First-principles data

DFT-PBEsol predicts that Y2ScInN in P4/mmm (remark: doubtful: the cell and its end members may not have kept one structure) has a Sc3InN–Y3InN mixing energy (Pm-3m endmembers as reference) of 20.11 meV per atom.